Computed values

MgPd3 (space group Cmmm, no. 65) / LAK / density of states within about 0.2 eV of the Fermi level 0.563 states/eV per atom